{"compound": "second intermediate in the aqueous cleavage of the Ge-Si bond of GeH(GeH3)2-SiH3 (a cluster model of SiGe) by F⁻", "system": "3 further explicit waters, etchant at 1 mol/L, direct path with no adduct; at this point: with the bond broken and a new group on the center", "method": "B3LYP-D4/C-PCM", "r(Ge–Si_leaving) [Å]": 4.506}
{"compound": "(110) surface of molybdenum with a 2×1 superstructure of oxygen in threefold hollows at half-monolayer coverage", "system": "surface Mo atom (bonded to 2 O and 10 Mo, and to C of the adsorbate; 1.1 Å below the adsorbate-free surface's top heavy atom) beside intact adsorbed HfCp2Me2, coverage 0.89 × 10¹⁴ cm⁻²", "method": "r2SCAN on r2SCAN+rVV10 geometries", "remark": "at best metastable, as a reacted form is lower", "Bader charge on Mo in the ground state [e]": 0.68, "Mo Bader charge (core-hole state, incl. hole charge) [e]": 0.21}
{"compound": "a-InGaZnO4 (cooling rate 3 K/ps)", "system": "Zn atom (neighbours O at 1.97, 2.01, 2.04 and 2.09 Å; H at 1.81 Å; nearest metal Ga at 2.97 Å; 1.81 Å from the defect) at interstitial H (charge -1; as H on metal; nearest metals Zn at 1.8 Å, Zn at 2.0 Å, Ga at 2.0 Å, Ga at 2.8 Å and Zn at 3.1 Å)", "method": "r2SCAN ΔSCF", "remark": "not checked against measurements; a learned potential made the glass; usually not the lowest form at this charge; without the cell's charged background, about 0.2 eV higher per unit of positive charge", "Zn 2p core-level binding energy shift relative to the Zn average in the defect-free film [eV]": -0.55}
{"compound": "HfO2(-111) (monoclinic, clean surface)", "system": "one impact of a neutral 50 eV Ar atom, incident along the normal, on a line that passes 0.80 Å from O 1.2 Å below the top and 1.59 Å from Hf 1.2 Å below the top, slab at 0 K", "method": "r2SCAN molecular dynamics", "remark": "not checked against measurements; one trajectory, not a mean", "relaxed depth of the Ar that stays (below the host's highest atom, negative above it) [Å]": 2.4, "distance from the Ar that stays to the nearest O atom (after relaxing) [Å]": 2.49, "number of the slab's bonds left broken (between the atoms that remain, after relaxing)": 6, "number of new bonds in the slab (between the atoms that remain, after relaxing)": 6}
{"compound": "N substituting for one Ru atom 0.8 Å beneath the stepped Ru(10-15) surface", "system": "optimized geometry has N off its nominal site", "method": "RPBE on rescaled rev-vdW-DF2 geometries", "remark": "the same calculation in rev-vdW-DF2 missed its lab check on pure metals; metastable, as a structure with a displaced host atom lies over 1 eV lower", "substitution energy of N for Ru (N referenced to gas-phase NH3 minus 3/2 H2, Ru to solid Ru) [eV]": 2.10, "energy of the impurity at this site relative to the same kind of site 3.9 Å deep (negative means more stable here) [eV]": -1.77}
{"compound": "the gas-phase dissociative electron attachment e⁻ + SeMe(NCO) → Se(NCO) + CH3⁻", "method": "PBE0-D3(BJ)//ωB97X-D3(BJ)", "remark": "not checked against measurements", "E_th (thermochemical, 0 K) [eV]": 2.65}
{"compound": "Si-N bond breaking in silicon nitride (modeled by the cluster Si(OH)3-N(SiH3)2) by an aqueous F⁻/NH4⁺ etchant", "system": "associative reaction path, 1 M etchant as a preformed complex, 3 added explicit waters", "method": "LC-ωPBE-D3(BJ)/SMD//B3LYP-D4", "remark": "this method missed its lab check", "Gibbs energy change ΔG for forming the prereaction complex from the separated reactants at 25 °C [kJ/mol]": 19.2, "first transition-state free energy referenced to the reactants at infinite separation (silicon–fluorine bond formation, 25 °C) [kJ/mol]": 39.5, "ΔG for forming the first intermediate, an adduct, from the separate reactants at 25 °C [kJ/mol]": 27.2, "free energy of the hydrogen-transfer transition state TS2 with respect to the isolated reactants at 25 °C [kJ/mol]": 60.3, "ΔG(separated reactants → adduct Int2) at 25 °C [kJ/mol]": 44.9, "free energy of the third transition state (Si-N bond breaking with hydrogen transfer) with respect to the isolated reactants at 25 °C [kJ/mol]": 51.6}
{"compound": "gaseous Co(CO)2(NO)(N2)", "system": "name: dicarbonyl(dinitrogen)(nitrosyl)cobalt", "method": "r2SCAN-D4//ωB97X-D3(BJ)", "ionisation energy (vertical) [eV]": 8.39}
{"compound": "HfF4 in amorphous form", "system": "ligand transfer F* + AlCl(CH3)2 → Cl* + AlF(CH3)2, which hands Cl to a top Hf atom (originally bonded to 6 F), 1.39 nm² surface cell", "method": "RPBE//r2SCAN+rVV10", "remark": "not checked against measurements; a ligand has nearly transferred in the adsorbed state; one site of one small amorphous model", "ΔE_ads before reaction (negative if bound) [eV]": -0.66}
{"compound": "single I-for-Si substitution in the terminating Co/Si plane of CoSi2(110)", "system": "optimized geometry has I off its nominal site", "method": "rev-vdW-DF2", "height of I relative to the top atomic plane of the clean surface [Å]": 1.11, "displacement Δr of I from its nominal lattice site [Å]": 1.18, "nearest-neighbor I–Co distance [Å]": 2.63, "nearest-neighbor I–Si distance [Å]": 2.91, "partial charge on I from Bader analysis [e]": -0.19, "maximum displacement of the host atoms [Å]": 0.25}
{"compound": "hydrogenated amorphous silicon carbonitride (SiCN:H) with 39% H (modelled as Si36N22C28H54)", "system": "reaction Si-CH3 + HF → Si-F + CH4 of one molecule with one Si-CH3 bond, at one 1.87 Å bond picked for a low transition state, with the attacked Si bonded to 2 N and 2 C, and the leaving C to 3 H and 1 Si at angles of 110°, 111° and 113° to the bond, with the molecule beside it, before it reacts", "method": "r2SCAN+rVV10", "remark": "the glass is a bond-switching model", "q_Bader(attacked Si) [e]": 2.94, "net Bader charge on the departing C [e]": -0.74, "Bader charge q of the F from the incoming molecule [e]": -0.81, "AIM charge on the hydrogen atom being transferred [e]": 0.70}
{"compound": "clean W(110)", "system": "Mo(CO)6 adsorbed on a full inhibitor layer of trichloro(propyl)silane (bound by Si(nPr)Cl3 → SiC3H7* + 3 Cl*; 1.3 per nm²), 1.48 nm² supercell", "method": "optB88-vdW//r2SCAN+rVV10", "remark": "not checked against measurements; the adsorbed molecule has taken so much charge that it has all but reacted; the inhibitors move aside, over an unknown barrier", "molecular E_ads, negative for exothermic adsorption [eV]": -2.66}
{"compound": "gaseous SbClBr2⁺", "system": "doublet, cation of: dibromochloroantimony", "method": "ωB97X-D3(BJ)", "harmonic normal-mode frequency no. 1 of 6 counted from the lowest [cm⁻¹]": 93, "harmonic normal-mode frequency no. 2 of 6 counted from the lowest [cm⁻¹]": 116, "harmonic normal-mode frequency no. 3 of 6 counted from the lowest [cm⁻¹]": 154, "harmonic normal-mode frequency no. 4 of 6 counted from the lowest [cm⁻¹]": 192, "harmonic normal-mode frequency no. 5 of 6 counted from the lowest [cm⁻¹]": 275, "harmonic normal-mode frequency no. 6 of 6 counted from the lowest [cm⁻¹]": 433}
{"compound": "dried amorphous SiO2, with strained, exposed Si and 1.4 free OH per nm²", "system": "O atom (in C2H3O2; bonded to C) of reacted acetic acid (split into C2H3O2 (on Si) and H (on O)), coverage 0.69 per nm²", "method": "HSE06 ΔSCF on r2SCAN+rVV10 geometries", "remark": "not checked against measurements; one small patch, and a learned potential made the glass; the surface is metastable, as it has a lower form; other products may be lower", "ΔE_B(O 1s) relative to C-bonded O in AcOH gas [eV]": -0.04}
{"compound": "AlN(10-10), with one OH on each top Al and one H on each top N, after adsorbing 1.1 HCl per nm²", "system": "0.93 nm² surface cell", "method": "r2SCAN+rVV10", "remark": "the starting surface has a lower form", "mean net atomic charge (Bader) before modification, surface O that gains 1 added H neighbours [e]": -1.45, "average Bader charge on surface O atoms with 1 added H, after surface modification [e]": -1.23}
{"compound": "Al3Ir", "space_group": "P63/mmc", "system": "Al-Ir divacancy", "method": "r²SCAN", "remark": "this method missed its lab check on diffusion in compounds; a lower path may exist; the crystal distorts easily, so it may depend on the cell", "E_m in the basal plane [eV]": 3.31}
{"compound": "Al + Ni system (two neutral atoms in free space)", "system": "lowest electronic state obtained, classical binary collision, repulsive part of the potential only, aluminum on nickel at rest, incident energy in the lab frame", "method": "scalar-relativistic r2SCAN", "remark": "not checked against measurements", "nuclear stopping cross section at 146 eV [eV Å²]": 176, "nuclear stopping cross section at 438 eV [eV Å²]": 321, "nuclear stopping cross section at 1460 eV [eV Å²]": 519, "nuclear stopping cross section at 4379 eV [eV Å²]": 717}
{"compound": "otherwise clean Si(001)-2×1, with one P atom as the first atom's partner in its dimer", "system": "reaction H* + H* → H2(g) (recombinative desorption) at neighbouring atoms of two dimers in one row (Si-H and Si-H), 2.36 nm² cell", "method": "rev-vdW-DF2//r2SCAN+rVV10", "remark": "r2SCAN+rVV10 missed its lab check on barriers; a bare dimer is flat rather than buckled in some state", "activation energy [eV]": 1.99, "ΔE‡_rev (adsorbed products) [eV]": 0.18}
{"compound": "amorphous indium gallium zinc oxide with an atomic ratio of In:Ga:Zn = 1:1:2", "system": "O atom (bonded to 1 In, 2 Ga and 1 Zn at 1.89 to 2.29 Å), defect-free, melt-quenched sample 1", "method": "HSE06 on r2SCAN geometries", "remark": "such values missed their lab check; a learned potential made the glass", "nuclear quadrupole coupling constant C_Q of ¹⁷O [MHz]": -4.50}
{"compound": "InAs (F-43m) with Te replacing 3.12% of the As atoms (5.6×10²⁰ cm⁻³)", "system": "without spin-orbit coupling, r2SCAN+rVV10 cell size and shape kept as before doping, periodically spaced neutral dopants", "method": "LAK on r2SCAN geometries", "remark": "not checked against measurements", "ΔE_V on doping (host-core aligned) [eV]": -0.051, "retained spectral weight at the valence band maximum (VBM) [%]": 99, "Te-projected weight of the valence-band edge [%]": 2.4, "host-core-aligned shift of the conduction band minimum (CBM) with doping [eV]": -0.024, "spectral weight P_Km(k) of the conduction band edge state [%]": 99, "fraction of the conduction band edge state on tellurium [%]": 1.0}
{"compound": "4H-SiC(11-20) with all other sites capped by H", "system": "reaction H(g) + NH2* → NH* + H2(g) (abstraction by a radical) at a surface Si atom, with an H-terminated C neighbour, 1.07 nm² supercell", "method": "RPBE//r2SCAN+rVV10", "remark": "r2SCAN+rVV10 missed its lab check on barriers", "activation barrier relative to the adsorbed state [eV]": 0.34, "apparent barrier referenced to separated reactants [eV]": 0.44, "ΔE‡_rev (adsorbed products) [eV]": 0.40, "overall reaction barrier, maximum energy rise from any state to a subsequent state, including product desorption [eV]": 0.44}
{"compound": "(Al, Ta)-codoped t-ZrO2 (P42/nmc) with dopants on 3.12% and 3.12% of cation sites, respectively", "system": "zero stress, one Zr30AlTaO64 special quasirandom structure (SQS)", "method": "LDA", "remark": "the same calculation in r2SCAN+rVV10 missed its lab check", "mean strain-clamped static permittivity, electronic plus ionic": 46.3, "ε_min^S (static, smallest principal value)": 21.2, "middle principal static relative permittivity at fixed strain": 52.9, "greatest principal value of the static relative permittivity tensor at zero strain change": 64.8}
{"compound": "H loss from SiH2OC(CH3)(CHC(CH3)(O))* to give SiHOC(CH3)(CHC(CH3)(O))* + H* on RhSi(011) (MnP-type, Si-terminated, axis convention b < a < c)", "method": "harmonic transition-state theory on r2SCAN+rVV10//rev-vdW-DF2", "remark": "the same calculation in rev-vdW-DF2 missed its lab check on barriers", "log10 of the forward rate constant in s⁻¹ at 200 °C": 11.3, "log10 of the forward rate constant in s⁻¹ at 300 °C": 11.7, "log10 of the forward rate constant in s⁻¹ at 400 °C": 12.0, "log10 k_b (s⁻¹ per site, unit coverages) at 300 °C": 10.1}
{"compound": "porous OSG (SiCOH) with CH3/Si = 2/3 (Si27C18O45H54 cell)", "system": "reaction Si-O + NH3 → Si-NH2 + H-O of one molecule with one Si-O bond, one bond selected for low E_TS, r = 1.64 Å, θ(Si–O–Si) = 128°, nearest neighbors of attacked Si: 3 O and 1 C, of leaving O: 2 Si", "method": "rev-vdW-DF2 on r2SCAN+rVV10 geometries", "remark": "barely checked against measurements; the glass is a bond-switching model; probably about 0.2 eV too low, to judge by coupled cluster on molecules", "relative TS energy ΔE_TS (w.r.t. the gas-phase reactant and guest-free glass) [eV]": 0.87, "transition-state energy above the molecule's lowest state beside the bond [eV]": 0.95}
{"compound": "amorphous indium gallium zinc oxide with an atomic ratio of In:Ga:Zn = 1:3:6", "system": "O atom (bonded to 1 Ga and 3 Zn at 1.91 to 2.11 Å), defect-free, melt-quenched sample 4", "method": "HSE06 on r2SCAN geometries", "remark": "such values missed their lab check; a learned potential made the glass", "nuclear quadrupole coupling constant C_Q of ¹⁷O [MHz]": -2.86}
{"compound": "Pt(111), with a quarter layer of O in fcc hollows (2×2)", "system": "reaction RuCp2 → Ru(C5H5)* + C5H5* (dissociative adsorption), 1.07 nm² surface cell", "method": "transition-state theory on rev-vdW-DF2//r2SCAN+rVV10", "remark": "r2SCAN+rVV10 missed its lab check on barriers; a lower path may exist; its electronic state is in doubt", "log10 k (s⁻¹) for barrier crossing from the adsorbed state, 100 °C": 4.1, "log10 k (s⁻¹) for barrier crossing from the adsorbed state, 200 °C": 5.8, "log10 k (s⁻¹) for barrier crossing from the adsorbed state, 300 °C": 7.0, "log10 k (s⁻¹) for barrier crossing from the adsorbed state, 400 °C": 7.8}
{"compound": "polar orthorhombic (Pca2_1) ZrO2, Al on 6.25% of cation sites, Y on 6.25% of cation sites, compensating O vacancies on 3.12% of O sites", "system": "cell and ions relaxed to zero stress, single Zr28Al2Y2O62 SQS cell, single-domain state, 1 along the long axis, 3 along P measured from the fluorite phase", "method": "r2SCAN+rVV10", "remark": "not checked against measurements; a more distorted form of the stress-free polar phase is lower", "piezoelectric charge constant d33 [pm/V]": -4.4, "piezoelectric charge constant d31 [pm/V]": -3.4, "piezoelectric charge constant d32 [pm/V]": -1.9, "piezoelectric charge constant d15 [pm/V]": -3.9, "piezoelectric charge constant d24 [pm/V]": 10.4, "d33,f of a substrate-clamped film along the c axis [pm/V]": -5.88}
{"compound": "AlCl3 adsorbate on a free graphene layer", "system": "molecularly adsorbed at 0.77 per nm²", "method": "RPBE-D3//r2SCAN+rVV10", "remark": "not checked against measurements; counts from the monomer, though the vapour can be largely dimers", "ΔE_ads (negative means binding) [eV]": -0.48}
{"compound": "(0001) surface of GaN, three quarters of its topmost gallium atoms capped by OH and the remainder by H2O, following adsorption of 3.8 HF per square nanometer", "system": "1.05 nm² surface cell", "method": "r2SCAN+rVV10", "remark": "a rebuilt layer, which a real surface needn't reach; the polar slab has an unscreened field; the starting surface has a lower form", "change in the vacuum level from the unmodified surface, with potentials aligned deep in the slab [eV]": 0.68}
{"compound": "amorphous indium gallium zinc oxide with an atomic ratio of In:Ga:Zn = 5:1:6", "system": "Zn atom (bonded to 5 O; 3.86 Å from the defect) at an O vacancy (charge +2; the missing O was bonded to 2 In and 2 Zn; nearest metals In at 2.2 Å, Zn at 2.2 Å, Zn at 2.2 Å, In at 2.3 Å and Zn at 3.6 Å)", "method": "r²SCAN", "remark": "not checked against measurements; a learned potential made the glass; includes a lasting rearrangement of the glass; without the cell's charged background, about 0.2 eV higher per unit of positive charge; with the core hole its sign may differ", "initial-state contribution to the Zn 1s binding energy shift from the average over Zn atoms in the defect-free film [eV]": 0.17, "Zn 1s BE shift (initial state only, same atom, defective minus pristine) [eV]": 0.18}
{"compound": "diamond cubic Si", "system": "Ge in an interstitial position (Ge_i), most stable geometry for each charge state", "method": "DD-r2SCAN", "minimum principal component of the elastic dipole tensor for q = 0 (positive = expansive) [eV]": 4.3, "intermediate eigenvalue of the elastic dipole tensor in charge state 0 (positive for lattice expansion) [eV]": 7.3, "largest principal value of the elastic dipole tensor in charge state 0 (positive for lattice expansion) [eV]": 16.5}
{"compound": "cubic CoAl", "space_group": "#221", "system": "V_Al–S complex", "method": "r²SCAN", "remark": "not checked against measurements; run without spin, though r2SCAN would give the crystal moments; the small cell strains the interstitial, raising its energy", "log10 of the vacancy concentration per host atom required to trap 50% of the S at 100 °C": -80.1, "log10 of the vacancy concentration per host atom required to trap 50% of the S at 400 °C": -44.5, "log10 of the vacancy concentration per host atom required to trap 50% of the S at 800 °C": -28.0}